First-principles data

[DFT-r2SCAN] ZnIr4Rh5 (P4/mmm, no. 123): average Bader volume of Rh = 13.6 Å3, average Bader volume of Ir = 14.9 Å3, average Bader volume of Zn = 11.1 Å3
[r2SCAN+rVV10] Bi3La3Ca2 (P6_3/mcm, no. 193): density of electronic states at ε_F = 0.36 per eV per atom
[r2SCAN+rVV10] Rb3Sb2Br9 (P2_1/c, no. 14): distance between the nearest antimony and bromine atoms = 2.65 Å, distance between the nearest rubidium and bromine atoms = 3.40 Å
[DFT-r2SCAN] Rh2CrSn (P4/mmm): mean ε2 over 800–2500 nm (interband only, no Drude term) = 39
[DFT-r2SCAN] In4Pt4Y (P6_3/mmc, no. 194): average Bader volume of Y = 14.4 Å3, average Bader volume of Pt = 23.4 Å3, average Bader volume of In = 18.3 Å3
[DFT-r2SCAN] Pd3Mg2Si (R-3m, no. 166): unscreened Drude plasma frequency ħω_p = 3.49 eV, minimum unscreened plasma energy over polarizations = 2.58 eV, ħω of the lowest plasmon = 13.15 eV, −Re(ε)/Im(ε) at a wavelength of 633 nm = 0.69, total solar absorptance of an opaque surface = 36 %, visible transmittance T_vis at a film thickness of 10 nm = 30 %
[DFT-r2SCAN] GaCuPt (P3m1, no. 156): average Bader volume of Pt = 18.6 Å3, average Bader volume of Cu = 11.3 Å3, average Bader volume of Ga = 11.7 Å3
[DFT-r2SCAN] Ag5RhSc6 (Cmmm, no. 65): ρ × λ (worst axis) = 15.7 ×10⁻¹⁶ Ω m²
[r2SCAN+rVV10 shifted to the HSE06 gap] K3YU2Te6 (C2/m): calculated offset of the absorption onset above the band gap = 0.03 eV, lowest photon energy with direct absorption coefficient α_dir ≥ 10 μm⁻¹ = 1.44 eV, linear absorption coefficient (direct transitions, 589 nm) = 4.7 per μm, ideal solar conversion efficiency of a 0.5 micron thick PV cell without phonon-assisted absorption = 30.8 %
[DFT-r2SCAN] NbSc2C2 (R-3m, no. 166): ε_2^inter(0.5 eV) = 20, ε_2^inter(0.75 eV) = 13, ε_2^inter(1 eV) = 12, ε_2^inter(1.25 eV) = 24, ε_2^inter(1.5 eV) = 25, ε_2^inter(2 eV) = 11
[r2SCAN+rVV10] SnAgGeTe3 (P2_1/m, no. 11): distance between the nearest germanium and tellurium atoms = 2.71 Å, distance between the nearest silver and tellurium atoms = 2.78 Å, distance between the nearest tin and tellurium atoms = 3.03 Å
[r2SCAN+rVV10] C10H16B2Cl6P2 (Cmc2_1, no. 36): 2p-projected electron count per C site in the occupied bands = 3.3, 1s-projected electron count per H site in the occupied bands = 0.6, occupied H 1s band centre relative to the VBM = -4.49 eV, 2p-projected electron count per B site in the occupied bands = 2.2, 3p-projected electron count per P site in the occupied bands = 2.7, 3p-projected electron count per Cl site in the occupied bands = 5.3
[DFT-r2SCAN] Cu2LiGe (Fm-3m, no. 225): real part of the dielectric function at 633 nm = -4.0, imaginary part of the dielectric function at 633 nm = 1.2
[DFT-r2SCAN] Zr2VS4 (C2/m): average QTAIM charge of Zr = 1.89 e, average QTAIM charge of V = 1.33 e, average QTAIM charge of S = -1.28 e
[DFT-r2SCAN] Ag2EuBa (Pmn2_1, no. 31): average Bader volume of Ba = 32.5 Å3, average Bader volume of Eu = 26.1 Å3, average Bader volume of Ag = 35.5 Å3
[DFT-HSE06] gillespite-type CrBaSi4O10: calculated E_gap = 4.3 eV
[DFT-r2SCAN] Ga8PdZr2 (P4/mmm, no. 123): electric field gradient V_zz at Zr = -2.43 ×10²¹ V/m², asymmetry parameter of the electric field gradient at Zr = 0.00, magnitude of e²qQ/h at the Zr site = 10.3 MHz, highest Zr NQR frequency = 3.10 MHz, electric field gradient V_zz at Pd = 2.24 ×10²¹ V/m², asymmetry parameter of the electric field gradient at Pd = 0.00
[r2SCAN+rVV10] chromium germanium telluride (R-3, no. 148): average Bader volume of Cr = 12.7 Å3, average Bader volume of Ge = 19.7 Å3, average Bader volume of Te = 36.4 Å3
[DFT-r2SCAN] Ga5In2Ag4 (Immm, no. 71): 4d-projected electron count per Ag site in the occupied bands = 9.7, band center ε_4d − E_F of occupied Ag states = -5.45 eV, 5s-projected electron count per In site in the occupied bands = 1.3, band center ε_5s − E_F of occupied In states = -5.00 eV, 5p-projected electron count per In site in the occupied bands = 1.9, band center ε_5p − E_F of occupied In states = -3.71 eV
[DFT-r2SCAN] AuPt (R-3m, no. 166): orbital-resolved DOS at E_F for Pt 5d (eV⁻¹ per Pt atom) = 0.68, orbital-resolved DOS at E_F for Au 5d (eV⁻¹ per Au atom) = 0.098
[DFT-r2SCAN] Y2H4Se (R-3m, no. 166): VB1–VB2 splitting = 1.59 eV
[DFT-r2SCAN] CuPd14Mo (P4/mmm, no. 123): abs. cross section per particle volume (small sphere in water, 400–700 nm) = 13 μm²/μm³, abs. cross section per particle volume (small sphere in water, 700–1350 nm) = 2.3 μm²/μm³
[DFT-r2SCAN] La5NiAg4 (P4/mmm): ρ × λ (worst axis) = 17.3 ×10⁻¹⁶ Ω m²
[r2SCAN+U] CrMnSr2O6 (P4/mmm, no. 123): average QTAIM charge of Sr = 1.62 e, average QTAIM charge of Mn = 2.02 e, average QTAIM charge of Cr = 2.05 e, average QTAIM charge of O = -1.22 e